Calculated properties

Calculations on a (112̄0)-oriented surface of rhombohedral VTiC (space group R3m) (4.5 Å thick film) with PBEsol+DMFT yield a maximum dynamically screened moment of a d shell in the paramagnetic state of 0.233 μB, a largest instantaneous d-electron local moment of 1.807 μB and a quasiparticle mass renormalisation of 1.228.
With PBEsol+DMFT, we obtain for Zr3Mn2Zn (space group P4/mmm) a maximum dynamically screened moment of a d shell in the paramagnetic state of 0.495 μB, a largest instantaneous d-electron local moment of 1.922 μB and a quasiparticle mass renormalisation of 1.350.
Calculations on cubic Zn₂IrTi (space group F4̄3m) with PBEsol+DMFT yield a maximum dynamically screened moment of a d shell in the paramagnetic state of 0.203 μB, a largest instantaneous d-electron local moment of 1.642 μB and a quasiparticle mass renormalisation of 1.127.
Calculations on a (112̄0)-oriented surface of rhombohedral CrInO₂ (space group R3̄m) (6.0 Å thick film) with PBEsol+DMFT yield a maximum dynamically screened moment of a d shell in the paramagnetic state of 2.912 μB and a largest instantaneous d-electron local moment of 3.062 μB.
With PBEsol+DMFT, we obtain for a two-dimensional structure of monoclinic CoTeI (space group C2/m) (thickness 1 layer) a maximum dynamically screened moment of a d shell in the paramagnetic state of 0.041 μB and a largest instantaneous d-electron local moment of 1.339 μB.
With PBEsol+DMFT, we obtain for a (101̄0)-oriented slab of Mn₃Zr₃Ge₂Si (≈11-Å-thick layer, indices in the ordered crystal's lattice basis) a maximum dynamically screened moment of a d shell in the paramagnetic state of 2.901 μB and a largest instantaneous d-electron local moment of 3.226 μB.
With PBEsol+DMFT, we obtain for In substituting for Al in V3Al (space group Pm-3n) (25% In) a maximum dynamically screened moment of a d shell in the paramagnetic state of 0.404 μB and a largest instantaneous d-electron local moment of 1.951 μB.
With PBEsol+DMFT, we obtain for a (112̄0)-oriented surface of hexagonal RhMnAs (space group P6₃mc) (6.0 Å thick film) a maximum dynamically screened moment of a d shell in the paramagnetic state of 3.763 μB and a largest instantaneous d-electron local moment of 3.891 μB.
Calculations on a tantalum-for-zirconium substitution (Ta_Zr) in cubic Co₄NbZr (space group F4̄3m) (substitution level 1/4) with PBEsol+DMFT yield a maximum dynamically screened moment of a d shell in the paramagnetic state of 0.335 μB and a largest instantaneous d-electron local moment of 1.772 μB.
With PBEsol+DMFT, we obtain for a palladium-for-nickel substitution (Pd_Ni) (site 2 of 2) in tetragonal CuNi₂Pt₄Co (space group P4mm) (with 25% palladium) a maximum dynamically screened moment of a d shell in the paramagnetic state of 1.391 μB and a largest instantaneous d-electron local moment of 1.846 μB.
Calculations on Ti2ZrMoSeS7 (space group Cm) with PBEsol+DMFT yield a maximum dynamically screened moment of a d shell in the paramagnetic state of 1.099 μB and a largest instantaneous d-electron local moment of 2.030 μB.
With PBEsol+DMFT, we obtain for a (100)-oriented surface of tetragonal GaNi₃Pt₄ (space group I4/mmm) (3.8 Å thick film) a maximum dynamically screened moment of a d shell in the paramagnetic state of 0.745 μB, a largest instantaneous d-electron local moment of 1.075 μB and a quasiparticle mass renormalisation of 2.331.
Calculations on TaMoSe3Te (space group Pmm2) with PBEsol+DMFT yield a maximum dynamically screened moment of a d shell in the paramagnetic state of 0.208 μB and a largest instantaneous d-electron local moment of 1.789 μB.
With PBEsol+DMFT, we obtain for a manganese-for-nickel substitution (Mn_Ni) (site 2 of 3) in orthorhombic Ni₄Y₂GeSb₃ (space group C222) (substitution level 1/12) a maximum dynamically screened moment of a d shell in the paramagnetic state of 2.918 μB and a largest instantaneous d-electron local moment of 3.187 μB.
Calculations on a neutral O vacancy (next to 1 Ni and 1 Sb) in Ba3NiSb2O9 (space group P-3m1) (30-atom cell) with PBEsol+DMFT yield a maximum dynamically screened moment of a d shell in the paramagnetic state of 1.862 μB and a largest instantaneous d-electron local moment of 1.900 μB.
With PBEsol+DMFT, we obtain for a (100)-oriented slab of Au₃Mn (roughly 8 Å in thickness, outermost Au sites occupied by Ag) a maximum dynamically screened moment of a d shell in the paramagnetic state of 3.954 μB and a largest instantaneous d-electron local moment of 4.008 μB.
With PBEsol+DMFT, we obtain for rock-salt niobium(IV) carbide a maximum dynamically screened moment of a d shell in the paramagnetic state of 0.044 μB, a largest instantaneous d-electron local moment of 1.653 μB and a quasiparticle mass renormalisation of 1.055.
With PBEsol+DMFT, we obtain for hexagonal palladium(II) selenide (space group P6₃/mmc) a maximum dynamically screened moment of a d shell in the paramagnetic state of 0.056 μB, a largest instantaneous d-electron local moment of 0.880 μB and a quasiparticle mass renormalisation of 1.092.
Calculations on tetragonal Rh₆MnCr (space group P4/mmm) with PBEsol+DMFT yield a maximum dynamically screened moment of a d shell in the paramagnetic state of 3.597 μB and a largest instantaneous d-electron local moment of 3.772 μB.
Calculations on a neutral vacant cobalt site (Va_Co) in cubic CoRuTiGe (space group F4̄3m) (calculated in a cell of 32 atoms) with PBEsol+DMFT yield a maximum dynamically screened moment of a d shell in the paramagnetic state of 0.585 μB and a largest instantaneous d-electron local moment of 1.543 μB.
With PBEsol+DMFT, we obtain for cubic AuFe₄Ta (space group F4̄3m) a maximum dynamically screened moment of a d shell in the paramagnetic state of 1.362 μB and a largest instantaneous d-electron local moment of 2.169 μB.
Calculations on a cadmium-for-nickel substitution (Cd_Ni) in tetragonal NiPt₂Fe (space group P4/mmm) (with 12.5% cadmium) with PBEsol+DMFT yield a maximum dynamically screened moment of a d shell in the paramagnetic state of 2.832 μB and a largest instantaneous d-electron local moment of 2.983 μB.
With PBEsol+DMFT, we obtain for a neutral Mn vacancy in Mn2Cr3AlS8 (space group R-3m) (28-atom cell) a maximum dynamically screened moment of a d shell in the paramagnetic state of 4.667 μB and a largest instantaneous d-electron local moment of 4.706 μB.
Calculations on a (101̄1)-oriented surface of trigonal CoIr (space group P3̄m1) (4.4 Å thick film) with PBEsol+DMFT yield a maximum dynamically screened moment of a d shell in the paramagnetic state of 1.583 μB, a largest instantaneous d-electron local moment of 1.867 μB and a quasiparticle mass renormalisation of 3.957.